DFT results

1. amorphous InGaZnO_x (In/Ga/Zn molar ratio 4/1/1), O atom (bonded to 3 In; 3.75 Å from the defect) at an O vacancy (charge +2; the missing O was bonded to 2 In and 2 Zn; nearest metals In at 2.0 Å, Zn at 2.4 Å, In at 2.7 Å, Zn at 2.8 Å and In at 3.4 Å): LAK on r²SCAN geometries (remark: such values missed their lab check; a learned potential made the glass; includes a lasting rearrangement of the glass; the sign means little, as η is near 1) quadrupole coupling C_Q of ¹⁷O 3.28 MHz
2. decomposition of surface-bound HCO to surface-bound CH and oxygen adatom on Ru(10-15): RPBE//rev-vdW-DF2 activation barrier from the adsorbed reactant 0.48 eV
3. clean amorphous Al<sub>2</sub>O<sub>3</sub>, Cl atom (bonded to Al of the surface) of reacted AlMe2Cl (split into C2H6Al (on Al and O) and Cl (on Al)), coverage = 0.90/nm2: r²SCAN+rVV10 (remark: one small patch, and a learned potential made the glass; other products may be lower) bond length Cl-Al (to the surface) 2.21 Å, height above the adsorbate-free surface's top heavy atom 0.5 Å
4. wurtzite Al0.67Sc0.33N with Zn on 4.17% of the cation sites and Ti on 4.17% of the cation sites, stress-free, one quasi-random Al28Sc16Ti2Zn2N48 cell, lowest unconstrained path found for polarization reversal in 48 formula units: r²SCAN+rVV10 volume per cation site (at the transition state) 22.06 Å³, c/a ratio (at the transition state) 1.250, theoretical band gap (at the transition state) 1.43 eV